Simulation summary

formula & space group & system & theory & energy of formation [eV per atom] \\
\hline
cubic Ca3CdSe3S & #221 & - & r²SCAN & -1.92 \\
monoclinic KCa2Ta3O10 & #11 & no spin & r²SCAN & -3.18 \\
Ho2MgGeO6 & P21/c & - & HSE & -3.00 \\
orthorhombic Ta3SiP3 & #44 & no spin & r²SCAN & -0.52 \\
hexagonal Rh2BiTe & #187 & - & r²SCAN & -0.27 \\
ZrPtGe & Pnma & - & r²SCAN & -1.06 \\
rhombohedral YInSe2 & #166 & - & r²SCAN+rVV10 & -1.50 \\
hexagonal Al5C3N & #194 & - & r²SCAN+rVV10 & -0.50 \\
InGa2AlO6 & Pna21 & - & r²SCAN+rVV10 & -2.33 \\
trigonal Zr20Cd7Ga5N12 & #156 & - & r²SCAN & -1.18 \\
monoclinic LaSc(BO3)2 & #11 & - & r²SCAN & -3.27 \\
Zn2SiS4 & C2221 & - & r²SCAN & -0.82 \\
monoclinic Fe3CrV4O16 & #5 & - & r²SCAN+U & -2.13 \\
triclinic Ba2Hf6N9 & #2 & no spin & r²SCAN & -1.77 \\
orthorhombic Ti5IrO12 & #22 & - & r²SCAN+U & -2.83 \\
rhombohedral Sr3MgZnAs2Se2 & #160 & - & r²SCAN+rVV10 & -1.60 \\